Calculated properties

PBEsol run on monoclinic Cs3PSeS2 (space group Cm) finished: ΔH_mix relative to Cs3PS3 (R3m) and Cs3PSe3 (R3m) = 1.790 meV per atom
r²SCAN run on monoclinic Cs3PSe2S (space group Cm) finished: ΔH_mix relative to Cs3PS3 (R3m) and Cs3PSe3 (R3m) = 0.940 meV per atom